Task: estimate the r²SCAN+rVV10 result for the reaction Si-O + HCl → Si-Cl + H-O of one molecule with one Si-O bond in amorphous MgSiO3 (at one 1.73 Å bond picked as typical, with the attacked Si bonded to 4 O, and the leaving O to 2 Si and 1 Mg at angles of 120° and 132° to the bond, before the molecule comes) (remark: a learned potential made the glass).
Answer: Bader charge of the attacked Si 3.22 e and Bader charge of the leaving O -1.65 e

Q: What does transition-state theory on PBEsol with r²SCAN+rVV10's prefactor give for a single W adatom on Cu(100) with Zn in a quarter of its top layer (remark: not checked against measurements; the adatom is metastable, as it's lower once it enters or rearranges the surface; functionals disagree on its spin; the added element's arrangement is assumed)?
A: The rate per path of hopping in the easiest direction (25 °C) is 0.00019 s⁻¹, the rate per path of hopping in the easiest direction (100 °C) is 0.32 s⁻¹, the rate per path of hopping in the easiest direction (250 °C) is 1600 s⁻¹ and the rate per path of hopping in the easiest direction (400 °C) is 180000 s⁻¹.

Task: estimate the ωB97X-D3(BJ) result for the reactant complex of the gas-phase reaction Hf(N(CH3)2)3Cp + Si(NH2)4 → Hf(N(CH3)2)2(NH2)Cp + Si(NH2)3(N(CH3)2) (singlet; second reactant: a molecular model of an amino group; surface modeled: silicon nitride).
Answer: Hf-N distance (bond that the reaction breaks) 2.06 Å, Hf-N Mayer bond order (bond that the reaction breaks) 0.97, Si-N distance (bond that the reaction breaks) 1.71 Å, Si-N Mayer bond order (bond that the reaction breaks) 1.22, Hf-N distance (bond that the reaction forms) 3.91 Å and Hf-N Mayer bond order (bond that the reaction forms) 0.07

Task: estimate the LAK on r²SCAN geometries result for an In atom (bonded to 7 O; to 6 O without the defect; 3.78 Å from the defect) at interstitial H (charge -1; as a hydroxyl; nearest metals Ga at 2.4 Å, In at 2.4 Å, In at 2.5 Å, In at 2.7 Å and In at 3.5 Å) in amorphous In-Ga oxide (In:Ga = 3:1) (remark: such values missed their lab check, which had only other elements; a learned potential made the glass; metals trap two of the electrons, and in HSE06 such forms are almost never as stable as charge +1; includes a lasting rearrangement of the glass).
Answer: quadrupole coupling C_Q of ¹¹⁵In 192 MHz

Q: What does RPBE//rev-vdW-DF2 give for CoCl2 on the Al/Co-terminated (110) surface of CoAl at an initial C2H5 coverage of 5.5 nm⁻² (slab area 0.91 × 10⁻¹⁴ cm² per cell) (remark: the same calculation in rev-vdW-DF2 missed its lab check on clean surfaces; the layer rearranges into a higher form than its reference, and a lower one may exist; the search may have missed a lower arrangement of the layer)?
A: The adsorption energy (negative if bound) is -0.06 eV.

Q: What does r2SCAN meta-GGA give for W replacing Hf at the I_2 fault, (0001) plane, in Hf [P63/mmc, #194] (remark: not checked against measurements; a lower structure may be missing)?
A: The segregation energy (on the site nearest the fault plane, negative if bound) is -0.260 eV.

Task: estimate the PBEsol on HSE06 geometries result for a W-on-Hf substitution adjacent to a Ga-on-Hf substitution (W_Hf–Ga_Hf) in ordered Hf0.5Zr0.5O2 [Pc, #7] (polar orthorhombic phase, Hf and Zr in alternate (001) planes, charge 0, spin 1/2, about C1 symmetry, nucleus: Zr with 7 O at 2.06 to 2.27 Å, 3.39 Å from the atom with the most spin).
Answer: net spin on the atom (in its Voronoi cell) 0.013 electrons

Task: estimate the rev-vdW-DF2 result for an ordered monolayer of the alkyne C20H38 (R-C≡CH → RCC* + ½ H2, R = octadecyl) on bare Pt(111) (5 molecules per nm², 1 per cell) (remark: this kind of calculation missed its lab check; such tilts were far too large).
Answer: tilt of the tails from the surface normal 35 degrees

Q: What does r²SCAN-D4//ωB97X-D3(BJ) give for the gas-phase addition step W((CH3)3CN)2(N(CH3)2)2 + CH3OH → W((CH3)3CNH)((CH3)3CN)(N(CH3)2)2(CH3O) (remark: not checked against measurements)?
A: The reaction enthalpy at 298 K is -64.3 kJ/mol.

Task: estimate the harmonic transition-state theory on r²SCAN+rVV10//rev-vdW-DF2 result for the reaction SiHCl3* → SiHCl2* + Cl* on Si-terminated tetragonal WSi2(112) precovered with 14.5 F per nm² (1.24 nm² cell) (remark: the same calculation in rev-vdW-DF2 missed its lab check on clean surfaces' barriers; the surface itself rearranges; the layer rearranges into a lower form than its reference; the layer has a lower arrangement that the search missed; counts from the reactant's rearranged layer; the top may be too high, as its layer is in a higher form than the reactant's; may include a further rebuilding of the surface; only an estimate, as no saddle converged).
Answer: log10 of the forward rate constant in s⁻¹ (200 °C) -15.6, log10 of the forward rate constant in s⁻¹ (300 °C) -10.7 and log10 of the forward rate constant in s⁻¹ (400 °C) -7.3

Q: What does r²SCAN+rVV10 give for the etch step (*N)SiF3 + HF(g) + HF(g) → *NH + HF(g) + SiF4(g) (HF breaking the last Si-N back bond, with a second HF as the proton's relay; once the site has reacted with 2 HF) on a-Si3N4 surface at coverages of 4.3 nm⁻² for NH2 and 4.3 nm⁻² for NH (four-coordinate Si site, Si-F = 1.57/1.58/1.59 Å and Si-N = 1.68 Å in the initial state, 1.68 Å bond dissociates, 1.16 nm² periodic cell) (remark: not checked against measurements; its edge-sharing tetrahedra may be unusually reactive; one patch of a glass that a learned potential made; one site of one small amorphous model; the by-product is still bonded; the reference surface relaxed to a lower form; the surface is metastable, as it has a lower form)?
A: The reaction energy (from the separated reactants to the adsorbed products, before desorption) is -1.29 eV.

Task: estimate the r²SCAN+rVV10 with HSE06 band edges result for a Si-on-Te substitution (Si_Te) in Bi3SbTe6 [R-3m, #166] (ordered alloy, Wyckoff 6c, site NN: 3 Bi, d_avg = 3.07 Å) (remark: spin-orbit coupling matters here, and is left out; this method missed its lab check).
Answer: transition level above valence band (0/-2) 0.28 eV and transition level below conduction band (0/-2) 0.42 eV